First-principles data

MgZn$_2$As$_2$ (space group P$\bar{3}$m1, No. 164) | r²SCAN | ΔE$_f$: -0.43 eV/atom
Pd$_2$Hg$_2$PbTe (space group Cmcm, No. 63) | r²SCAN | ΔE$_f$: -0.20 eV/atom
YbV$_{31}$C$_{31}$H (space group C2/m, No. 12) | r²SCAN | ΔE$_f$: -0.52 eV/atom
GdIr3Sn2 (space group P6mm) | r²SCAN | ΔE$_f$: -0.49 eV/atom